SG4 predicts that ordered Mg₀.₈Hg₀.₂O [No. 12] has a hole effective mass m_h* harmonically averaged over directions of 2.363 m0. AM05 predicts that ordered Al₂Se₁.₅S₁.₅ [No. 1] has a hole effective mass m_h* harmonically averaged over directions of 1.181 m0 and a mixing energy relative to Al₂Se₃ and Al₂S₃ in the Cc structure of 5.464 meV/atom. r2SCAN meta-GGA predicts that Sr₂Nb₂Se₇ [No. 36] has a hole effective mass m_h* harmonically averaged over directions of 1.317 m0. WC predicts that HfAuGa [No. 216] has a hole effective mass m_h* harmonically averaged over directions of 0.744 m0. DFT-LDA predicts that InGa₅Al₂P₈ [No. 160] has a hole effective mass m_h* harmonically averaged over directions of 0.315 m0. DFT (PBEsol) predicts that Sr₂As₂O₂S₃ [No. 12] has a hole effective mass m_h* harmonically averaged over directions of 0.369 m0, an isotropic shear modulus μ (Hill approximation) of 28.89 GPa, an isotropic Young's modulus in the Voigt–Reuss–Hill (VRH) scheme of 71.77 GPa, a ν (Hill average) of 0.242 and a longitudinal acoustic velocity (polycrystalline average) of 4.471 km/s. r2SCAN+rVV10 gives Cd₂Be₄S₃Se₃ [No. 156] a hole effective mass m_h* harmonically averaged over directions of 0.665 m0. r2SCAN meta-GGA predicts that Ga₆AlP₅As₂ [No. 160] has a hole effective mass m_h* harmonically averaged over directions of 0.252 m0. r2SCAN+D3(BJ) gives Ag3VS2Se2 [Cmm2] a hole effective mass m_h* harmonically averaged over directions of 0.681 m0. DFT (PBEsol) predicts that InAl4N5 [I-4m2] (remark: doubtful) has a hole effective mass m_h* harmonically averaged over directions of 0.725 m0. LAK gives Mg2SeTe [R-3m] a hole effective mass m_h* harmonically averaged over directions of 0.366 m0 and a ΔE relative to P3m1 of 157.1 meV/atom. r2SCAN+rVV10 gives Ca₆S₅Te [No. 12] a hole effective mass m_h* harmonically averaged over directions of 0.525 m0. DFT (PBEsol) gives Ba₂SrS₃ [No. 71] a hole effective mass m_h* harmonically averaged over directions of 0.543 m0, an isotropic shear modulus μ (Hill approximation) of 28.02 GPa, an isotropic Young's modulus in the Voigt–Reuss–Hill (VRH) scheme of 70.41 GPa, a ν (Hill average) of 0.256 and a longitudinal acoustic velocity (polycrystalline average) of 4.500 km/s. WC predicts that Cs₂AuH [No. 166] has a hole effective mass m_h* harmonically averaged over directions of 0.470 m0, an isotropic shear modulus μ (Hill approximation) of 4.70 GPa, an isotropic Young's modulus in the Voigt–Reuss–Hill (VRH) scheme of 12.29 GPa, an elastic constant C11 of 14.31 GPa and an elastic constant C12 of 6.35 GPa. rVV10 predicts that Y₂Cl₂IBr₃ [No. 1] (remark: doubtful) has a hole effective mass m_h* harmonically averaged over directions of 1.518 m0. vdW-DF3-opt2 gives PbBi₂O₄ [No. 166] a hole effective mass m_h* harmonically averaged over directions of 1.372 m0.